Task: estimate the DFT (PBEsol) result for cubic Ag3VTe4 (P-43m).
Answer: calculated energy gap 0.48 eV

Task: estimate the SevenNet-0 (machine-learned potential) result for orthorhombic SiGeO4 (Cmmm).
Answer: enthalpy of formation -2.13 eV per atom

Task: estimate the SCAN+rVV10 result for tetragonal NpFe2Si2 (I4/mmm) (+4.5% biaxial (001) strain at constant perpendicular cell length) (remark: doubtful).
Answer: calculated energy gap 0.00 eV

Task: estimate the DFT (PBEsol) result for tetragonal UNi2P2 (P4/nmm).
Answer: V/N 13.8 Å³/atom

Task: estimate the WC result for cubic MgZrPdAg (F-43m).
Answer: V/N 17.8 Å³/atom

Q: What does vdW-DF2 give for rhombohedral Ag6AsPS6 (R3)?
A: The V/N is 24.9 Å³/atom.

Task: estimate the hybrid DFT (HSE06) result for orthorhombic Ca2Nb2SnGe (Cmcm).
Answer: V/N 23.5 Å³/atom

Q: What does r2SCAN+D3(BJ) give for Bi2AsSe2 (C2/m) (at 8 GPa)?
A: The V/N is 24.0 Å³/atom.

Q: What does SevenNet-0+D3(BJ) (machine-learned potential) give for orthorhombic Ba2ScBiPb2O9 (Cmmm)?
A: The softest optical mode frequency at q = 0 (negative if unstable) is -195.1 cm^-1.

Task: estimate the rSCAN result for rock-salt VN (Fm-3m) (at 16 GPa).
Answer: electronic density of states near the Fermi level (within about 0.2 eV) 0.752 states/eV per atom and average v_F 4.743 10⁵ m/s

Task: estimate the DFT (r2SCAN) result for rhombohedral Pb3Zn2STe4 (R3m) (at p = 1.5 GPa) (remark: doubtful: the gap is so narrow that the bands may be crossed or inverted).
Answer: calculated lowest direct band-gap energy E_dir 1.220 eV

Task: estimate the r2SCAN+SOC result for tetragonal EuPd2Si2 (P4/nmm).
Answer: electronic density of states near the Fermi level (within about 0.2 eV) 1.096 states/eV per atom, maximum local spin moment 6.358 μB and maximum magnitude of the site-projected orbital moment 0.456 μB